DFT results

Q: What does PBE give for the (100) face of O5TiW in Pmn21 (7.6 Å slab)?
A: The average nearest-neighbor distance is 1.778 Å, the geometric slab thickness excluding atomic radii is 6.527 Å and the closest atom–atom distance is 1.701 Å.

Q: What does LDA give for the (110) face of C11b Si2W (4.5 Å slab)?
A: The average nearest-neighbor distance is 2.517 Å, the geometric slab thickness excluding atomic radii is 2.432 Å and the closest atom–atom distance is 2.517 Å.

Task: estimate the PBE result for the (11-20) face of Mg3O4Zn in P3m1 (6.6 Å slab).
Answer: average nearest-neighbor distance 1.927 Å, geometric slab thickness excluding atomic radii 4.944 Å and closest atom–atom distance 1.882 Å

Q: What does PBEsol give for a thin (11-20)-oriented layer of AuPd (≈8 Å thick, Au → Ag substitution at the outermost Au sites)?
A: The average nearest-neighbor distance is 2.703 Å and the nearest-neighbor distance between a substituted site and the rest of the film is 2.733 Å.

Q: What does PBE give for a thin (001)-oriented layer of Cu (≈11 Å thick, Cu → Co substitution at the outermost Cu sites)?
A: The average nearest-neighbor distance is 2.544 Å, the distance between the outermost atomic planes is 9.012 Å and the nearest-neighbor distance between a substituted site and the rest of the film is 2.531 Å.

Task: estimate the PBE result for the (010) face of AlInN4ScY in Cm (5.3 Å slab).
Answer: average nearest-neighbor distance 1.981 Å, geometric slab thickness excluding atomic radii 3.759 Å and closest atom–atom distance 1.835 Å

Task: estimate the PBEsol result for the (100) face of InNa3 in I4/mmm (4.8 Å slab).
Answer: average nearest-neighbor distance 3.252 Å, geometric slab thickness excluding atomic radii 3.931 Å and closest atom–atom distance 3.206 Å

Q: What does PBEsol give for the (010) face of Cu2Ni in Immm (8.8 Å slab)?
A: The average nearest-neighbor distance is 2.463 Å, the geometric slab thickness excluding atomic radii is 7.040 Å and the closest atom–atom distance is 2.456 Å.

Task: estimate the PBE result for the (100) face of t-HfO2 (10.8 Å slab).
Answer: average nearest-neighbor distance 2.031 Å, geometric slab thickness excluding atomic radii 9.398 Å and closest atom–atom distance 2.004 Å

Q: What does PBE give for the (11-20) face of CdHgSe2 in P3m1 (6.6 Å slab)?
A: The average nearest-neighbor distance is 2.638 Å, the geometric slab thickness excluding atomic radii is 4.747 Å and the closest atom–atom distance is 2.602 Å.

Q: What does LDA give for the (001) face of PdPtS2Se2 in P21/c (5.6 Å slab)?
A: The average nearest-neighbor distance is 2.254 Å, the geometric slab thickness excluding atomic radii is 4.645 Å and the closest atom–atom distance is 2.147 Å.

Task: estimate the PBEsol result for the (110) surface of Co2PtAl in Pmmm (6.4 Å film).
Answer: average nearest-neighbor distance 2.481 Å, geometric slab thickness excluding atomic radii 4.676 Å and closest atom–atom distance 2.404 Å

Q: What does PBEsol give for the (110) face of GaP (3.8 Å slab)?
A: The average nearest-neighbor distance is 2.283 Å, the geometric slab thickness excluding atomic radii is 2.332 Å and the closest atom–atom distance is 2.283 Å.

Task: estimate the PBEsol result for the (001) face of Ni2PdSb4 in C2/m (5.3 Å slab).
Answer: average nearest-neighbor distance 2.574 Å, geometric slab thickness excluding atomic radii 3.493 Å and closest atom–atom distance 2.540 Å

Task: estimate the PBE result for the (010) face of AlN6Sc3Y2 in C2/m (9.7 Å slab).
Answer: average nearest-neighbor distance 2.099 Å, geometric slab thickness excluding atomic radii 8.158 Å and closest atom–atom distance 1.965 Å

Q: What does PBEsol give for the (001) surface of Nb2W5 in C2/m (15.7 Å film)?
A: The average nearest-neighbor distance is 2.683 Å, the geometric slab thickness excluding atomic radii is 14.50 Å and the closest atom–atom distance is 2.516 Å.

Q: What does PBEsol give for the (10-10) face of C3Ta2Zr in P-3m1 (5.5 Å slab)?
A: The average nearest-neighbor distance is 2.037 Å, the geometric slab thickness excluding atomic radii is 4.306 Å and the closest atom–atom distance is 1.983 Å.

Q: What does PBEsol give for the (11-20) face of HfN2Zr in P-6m2 (7.9 Å slab)?
A: The average nearest-neighbor distance is 2.155 Å, the geometric slab thickness excluding atomic radii is 6.269 Å and the closest atom–atom distance is 2.066 Å.

Task: estimate the PBEsol result for the (11-20) surface of Al2CTe in R3m (7.3 Å film).
Answer: average nearest-neighbor distance 2.090 Å, geometric slab thickness excluding atomic radii 6.565 Å and closest atom–atom distance 1.857 Å

Q: What does PBE+D3(BJ) give for a freestanding sheet of 4Hb-Se2Ta (layer count 4)?
A: The average nearest-neighbor distance is 2.595 Å, the distance between the outermost atomic planes is 21.75 Å and the mean spacing of neighbouring layers is 6.132 Å.

Q: What does r2SCAN give for the (010) face of AlN2Sc in Pna21 (3.4 Å slab)?
A: The average nearest-neighbor distance is 1.842 Å, the geometric slab thickness excluding atomic radii is 1.790 Å and the closest atom–atom distance is 1.782 Å.

Q: What does PBE give for the (110) face of γ-Fe (4.9 Å slab)?
A: The average nearest-neighbor distance is 2.460 Å, the geometric slab thickness excluding atomic radii is 4.013 Å and the closest atom–atom distance is 2.460 Å.

Q: What does rVV10 give for a freestanding sheet of GePtS2Se2 in P2/m (layer count 2)?
A: The average nearest-neighbor distance is 2.475 Å, the distance between the outermost atomic planes is 8.482 Å and the mean spacing of neighbouring layers is 5.580 Å.

Task: estimate the PBEsol result for the (100) face of α-ThSi2-type LaSi2 in I41/amd (8.5 Å slab).
Answer: average nearest-neighbor distance 2.583 Å, geometric slab thickness excluding atomic radii 6.404 Å and closest atom–atom distance 2.322 Å